Computed values

compound, space group, case, theory, remark, result
Au2In6Sn, P-3m1, -, PBEsol, -, average volume per atom 25.3 Å3/atom
LuVO3 perovskite, -, "(001) facet, 7.7-Å-thick slab", rMS-RPBEl, -, vacuum work function 3.20 eV
Sc4CS3, I4/mmm, "(100) facet, 10.1-Å-thick slab", SevenNet-l3i5 (machine-learned potential), -, surface energy per unit area 0.50 J m-2
CaPd4Bi2, P4_2/mnm, "(100) facet, 12.0-Å-thick slab", PBEsol, -, electronic density of states near the Fermi level (within about 0.2 eV) 0.602 states/eV per atom
CoPSe, Pca2_1, "(010) facet, 11.1-Å-thick slab", HSE06, -, mean nearest-neighbour distance 2.235 Å; extent of the slab's atomic coordinates along the surface normal 9.763 Å; min. internuclear distance 2.169 Å
Nb2W4Mo3, P-3m1, "(10-10) facet, 7.8-Å-thick slab", r2SCAN, -, electronic density of states near the Fermi level (within about 0.2 eV) 0.767 states/eV per atom
MoNi2Si3, R3m, "(11-20) surface, 3.7 Å film", HSE06, doubtful: it includes the strain energy of another functional's geometry, surface energy per unit area 1.81 J m-2
DyFe4Si2, P42/mnm, "(100) surface, 7.0 Å film", PBEsol, -, vacuum work function 4.65 eV